Simulation summary

intermetallic YbGa (space group Pm-3m, No. 221) by GGA-PBE → enthalpy of formation -0.52 eV/atom
BiClLa2O4 (space group P4mm, No. 99) by r2SCAN meta-GGA → enthalpy of formation -2.90 eV/atom
HfOS (space group P213) by rev-vdW-DF2 → enthalpy of formation -2.68 eV/atom
B2C3Lu4O15 (space group C2/c, No. 15) by r2SCAN meta-GGA → enthalpy of formation -2.74 eV/atom